First-principles data

We ran PBE0-D3(BJ) on gaseous CdF2 and found that its Cd-F bond length (central atom to ligand) is 1.919 Å, its intrinsic atomic orbital charge on the central Cd is 1.51 e and its Bader partial charge on the Cd centre is 1.35 e.